crystal	space group	case	method	electronic density of states near the Fermi level (within about 0.4 eV) [states/eV per atom]
LaPt4Ag	F-43m	In substituting for Ag, 1 in 8	GGA-PBEsol	0.540
orthorhombic La5Ge2Te	Fmmm	-	HSE06 hybrid DFT	0.912